Computed values

HfP2Rh2 [P-3m1, No. 164], keeping the HfCo2P2 lattice by r²SCAN+rVV10 -> density of states within about 0.2 eV of the Fermi energy 0.400 states/eV per atom
Ge2Y [I41/amd, No. 141], biaxially strained by -1% in the (001) plane by LDA -> density of states within about 0.2 eV of the Fermi energy 0.330 states/eV per atom, strain energy Es 2.211 meV atom⁻¹, direction-averaged in-plane stress σip (positive for tension) -1.783 GPa
AgIr8 [I4/mmm, No. 139] by PBEsol -> density of states within about 0.2 eV of the Fermi energy 1.140 states/eV per atom
Cd4PbTe5 [R-3m, No. 166], pressure: 1.5 GPa by r²SCAN (remark: doubtful) -> density of states within about 0.2 eV of the Fermi energy 0.220 states/eV per atom
Hf2Ti4NiSb [Pm] by HSE12s -> density of states within about 0.2 eV of the Fermi energy 0.715 states/eV per atom
MgRh4Al3 [Cmmm] by BLYP -> density of states within about 0.2 eV of the Fermi energy 0.176 states/eV per atom
TiGaBr6 [R-3] by optB88-vdW -> density of states within about 0.2 eV of the Fermi energy 0.339 states/eV per atom
HfTe6TiV [P3m1, No. 156], biaxially strained by -1.6% in the (0001) plane by rev-vdW-DF2 -> density of states within about 0.2 eV of the Fermi energy 0.574 states/eV per atom, spin polarization P close to the Fermi level 31.80 %, largest local magnetic moment (spin contribution) 1.254 μB, strain energy Es 3.906 meV atom⁻¹, direction-averaged in-plane stress σip (positive for tension) -1.496 GPa
MoTi3 [Immm, No. 71] by PBEsol -> density of states within about 0.2 eV of the Fermi energy 1.357 states/eV per atom, ⟨vF⟩ 2.747 10⁵ m/s
Co3Pt5 [P4/mmm, No. 123] by PBEsol+SOC -> density of states within about 0.2 eV of the Fermi energy 1.063 states/eV per atom, largest local magnetic moment (spin contribution) 1.891 μB, maximum absolute site-resolved orbital moment m_orb 0.068 μB
Au4ScSn [F-43m, No. 216] by HSE06 -> density of states within about 0.2 eV of the Fermi energy 0.416 states/eV per atom
Re3Pt [Pm-3m], on the lattice of Mn3Pt by LDA -> density of states within about 0.2 eV of the Fermi energy 0.702 states/eV per atom, ⟨vF⟩ 6.265 10⁵ m/s
BiSc4Se3 [I4/mmm, No. 139] by LDA -> density of states within about 0.2 eV of the Fermi energy 0.571 states/eV per atom
Co3CuO [Pm-3m] by PBEsol -> density of states within about 0.2 eV of the Fermi energy 1.284 states/eV per atom, spin polarization P close to the Fermi level -87.04 %, G_VRH 90.45 GPa, isotropic Young's modulus in the Voigt–Reuss–Hill (VRH) scheme 237.8 GPa, C11 378.4 GPa, C12 131.8 GPa
Ga3PtY4 [Imm2, No. 44], pressure: 1 GPa by mBEEF -> density of states within about 0.2 eV of the Fermi energy 0.644 states/eV per atom
NiPRh [P4/nmm, No. 129] by HSE06 -> density of states within about 0.2 eV of the Fermi energy 0.082 states/eV per atom